DFT results

1. Hf2ZrWC4 (C2/m), (100) biaxial strain, ε = -1%: SevenNet-l3i5 (machine-learned potential) energy relative to the unstrained structure 3.510 meV atom⁻¹, average in-plane stress (σ_xx + σ_yy)/2 (tensile > 0) -4.680 GPa
2. ordered AlP0.75Sb0.25 (Cm), +2.4% [010]/[001] shear strain: LAK energy relative to the unstrained structure 2.184 meV atom⁻¹, tangential stress 1.268 GPa
3. HfTaAlC (P-3m1), +2.4% [0001] uniaxial strain: PET-MAD-S 1.6 (machine-learned potential) energy relative to the unstrained structure 4.648 meV atom⁻¹, axial stress under uniaxial loading (tensile positive) 3.663 GPa
4. Al4N3P (Pm), (001) biaxial strain, ε = +1.5%: PET-MAD-S 1.6 (machine-learned potential) energy relative to the unstrained structure 5.137 meV atom⁻¹, average in-plane stress (σ_xx + σ_yy)/2 (tensile > 0) 4.365 GPa
5. tungsten(VI) oxide (P-421m), +2.4% biaxial strain in (001), no Poisson relaxation: r²SCAN energy relative to the unstrained structure 16.27 meV atom⁻¹, average in-plane stress (σ_xx + σ_yy)/2 (tensile > 0) 7.309 GPa
6. D023 ZrAl3 (I4/mmm), +4.5% biaxial strain in the (001) plane, other dimensions held: PET-MAD-S 1.6 (machine-learned potential) energy relative to the unstrained structure 50.62 meV atom⁻¹, average in-plane stress (σ_xx + σ_yy)/2 (tensile > 0) 9.644 GPa
7. BaSb2 (P21/m), -2.4% [001] uniaxial strain: PET-MAD-S 1.6 (machine-learned potential) (remark: doubtful: it relaxed to a cell whose proportions differ from the given one's by over 8%) energy relative to the unstrained structure 1.319 meV atom⁻¹, axial stress under uniaxial loading (tensile positive) -0.527 GPa
8. gallium(III) nitride, +4.5% [1-100]/[0001] shear strain: PET-OMat-S (machine-learned potential) energy relative to the unstrained structure 7.497 meV atom⁻¹, tangential stress 4.362 GPa